Computed values

BaAgSn intermetallic (P4/nmm, #129)
functional: DFT-PBEsol
electronic density of states near the Fermi level (within about 0.2 eV): 0.658 states/eV per atom

cesium plutonyl chloride (Cs2PuO2Cl4) (C2/m, #12), (001) slab, 5.9 Å thick
functional: DFT-HSE06
ionization potential (IP): 7.65 eV

Pd2Ni intermetallic (C2/m, #12)
functional: DFT-HSE06
net magnetic moment μ: 0.59 Bohr magnetons per atom

strontium copper fluoride SrCuF4 (I4/mcm, #140), S_F center, 1 out of 16
functional: DFT-r2SCAN
substitutional energy: 4.87 eV

Ca2Zn3Ga4Sn intermetallic (C222, #21), Ni_Zn center (8-fold site), 1 out of 9
functional: DFT-r2SCAN
electronic density of states near the Fermi level (within about 0.4 eV): 0.264 states/eV per atom

tantalum vanadium carbide Ta4V2C3 (P3m1, #156), Hf_Ta center (site 3 of 4), 1 out of 16
functional: r²SCAN-L
remark: doubtful: it includes the strain energy of another functional's geometry
substitutional energy: 0.01 eV

NiCu3 intermetallic (R-3m, #166), Au_Cu center (site 3 of 4), doped with 16.7% gold
functional: DFT (LDA)
electronic density of states near the Fermi level (within about 0.4 eV): 0.700 states/eV per atom

IrCo2NiGa4 (R-3m), (11-20) surface, 10.3 Å film
functional: r²SCAN+rVV10
electronic density of states near the Fermi level (within about 0.2 eV): 0.357 states/eV per atom
spin polarisation near the Fermi level: -7.73 %
largest local magnetic moment (spin contribution): 1.505 μB

(100) Sc5SeS5 surface (C2/m, #12), 10.9 Å thick
functional: DFT-HSE06
electronic density of states near the Fermi level (within about 0.2 eV): 0.181 states/eV per atom

zirconium zinc nitride Zr3Zn3N (Fd-3m, #227), Au_Zn center (12-fold site), 1 out of 12
functional: r²SCAN+D3(BJ)-ATM
electronic density of states near the Fermi level (within about 0.4 eV): 0.602 states/eV per atom

KScS2 (R-3m), (11-20) surface, 7.6 Å film
functional: HISS
remark: doubtful: it includes the strain energy of another functional's geometry
E_surf: 0.61 J/m^2

2H-barium nickelate, Si_O center, 1 out of 18
functional: DFT-HSE06
calculated HOMO-LUMO energy gap ΔE_HL: 1.533 eV
cell spin magnetic moment: 4 μB
largest local magnetic moment (spin contribution): 0.878 μB

(010) orthorhombic TlO4Cl surface (Pnma, #62), 8.6 Å thick
functional: HISS
calculated bandgap energy: 6.57 eV

VIrRh2 intermetallic (P4/mmm, #123), C_i (q = 0) center, 32-atom supercell, referenced to the pure elements
functional: DFT-r2SCAN
formation enthalpy: 1.24 eV

CrPt4Ni3 intermetallic (C2/m, #12)
functional: DFT-r2SCAN
a: 5.407 Å
b: 5.408 Å
c-axis lattice parameter: 7.811 Å

Rb2NaAs (P63/mmc), (10-10) surface, 9.3 Å film
functional: r²SCAN+D4
remark: doubtful: the gap is so narrow that the bands may be crossed or inverted
calculated bandgap energy: 0.11 eV

titanium aluminum nitride TiAl3N4 (I4/mmm, #139), (100) slab, 6.2 Å thick
functional: HSE03
electronic density of states near the Fermi level (within about 0.2 eV): 0.266 states/eV per atom

Co5Ga6 intermetallic (Immm, #71), (001) slab, 12.0 Å thick
functional: DFT-PBEsol
electronic density of states near the Fermi level (within about 0.2 eV): 0.542 states/eV per atom

CoCu4 intermetallic (R-3m, #166), (0001) slab, 10.3 Å thick
functional: DFT-r2SCAN
WF: 4.88 eV

Ag2In (Cmcm), (001) surface, 9.6 Å film
functional: DFT-PBEsol
calculated bandgap energy: 0.00 eV

ScCo2Ga3 intermetallic (Cmcm, #63)
functional: vdW-DF-cx
calculated bandgap energy: 0.00 eV

BaPtAl2 intermetallic (R3m, #160), (11-20) slab, 6.5 Å thick
functional: DFT-PBEsol
WF: 3.10 eV

CuMn2S4 (Fd-3m)
functional: PET-OMat-S (machine-learned potential)
G_H: 34.74 GPa
isotropic Young's modulus in the Voigt–Reuss–Hill (VRH) scheme: 93.71 GPa
c11: 154.4 GPa
c12: 77.53 GPa
c44: 32.48 GPa
Poisson's ratio ν_H in the Hill approximation: 0.349

CoCuAl2 intermetallic (Cmme, #67)
functional: DFT-HSE06
formation energy from the elements: -0.28 eV per atom

NbW3Se5Te3 (P3m1, #156)
functional: HSEsol
electronic density of states near the Fermi level (within about 0.4 eV): 0.210 states/eV per atom

B2 PdCu, Re_Cu center, 1 out of 16
functional: DFT-HSE06
substitutional energy: 1.45 eV

Mg2CuGaS4 (I-42m)
functional: DFT-r2SCAN
a: 5.493 Å
c-axis lattice parameter: 10.92 Å

tantalum niobium gallium nitride Ta3Nb3Ga2N2 (Cm, #8)
functional: r²SCAN-L
V/N: 14.5 A^3/atom

VW4CN4 (P3m1), As substituting for N (site 4 of 4), 1 in 16
functional: DFT-HSE06
remark: doubtful: it includes the strain energy of another functional's geometry
substitutional energy: 3.08 eV

TiMo2S3Se3 (Cm, #8), nanosheet, thickness of 2 layers
functional: rVV10
cleavage energy: 0.49 J/m^2

Rb2PoBr6 (Fm-3m), (111) surface, 12.5 Å film
functional: DFT-PBEsol
ionization potential (IP): 6.42 eV

FeIr2Pt intermetallic, (100) surface slab, ~8 Å thick, outermost Fe replaced by Ru
functional: PBEsol+DMFT
maximum PM-phase persistent d-shell moment: 2.136 μB
maximum instantaneous local moment of a d shell: 2.551 μB